* CaPd7 (Fm-3m), neutral Pd vacancy (next to 2 Ca and 10 Pd), 32-atom cell, Pd-rich: r²SCAN+SOC (remark: doubtful) formation energy 1.02 eV
* TiCrAs (P-62m): PBEsol+DMFT calculated bandgap energy 0.00 eV
* BaPo (barium polonide) (Fm-3m), (1 1 0)-oriented surface, 5.0 Å film: sX-LDA electron affinity χ 2.47 eV
* ordered Cd0.5Hg0.5Te (P3m1), (11-20)-oriented surface, 4.6 Å film: r²SCAN+rVV10 electron affinity χ 3.37 eV